Q: What does GGA-PBEsol give for orthorhombic O₆Pb₂TiZr in Amm2, #38 (+4.5% biaxial strain in the (001) plane)?
A: The cell volume per atom is 14.3 A^3/atom.

Task: estimate the PET-OMat-S (machine-learned potential) result for monoclinic GeIrPtSi in Pm, #6.
Answer: enthalpy of formation -0.55 eV atom⁻¹

Q: What does SevenNet-l3i5 (machine-learned potential) give for trigonal AlAsGaN in P3m1, #156 (-1% biaxial strain in the (0001) plane)?
A: The energy difference ΔE with respect to the unstrained lattice is 1.047 meV atom⁻¹ and the average in-plane stress (σxx + σyy)/2 (tensile > 0) is -0.999 GPa.

Q: What does PBE+D3(BJ) give for VNbSe4 in P-6m2 (+1.6% biaxial strain in the (0001) plane, other dimensions held)?
A: The total magnetic moment per atom is 0.18 Bohr magnetons per atom.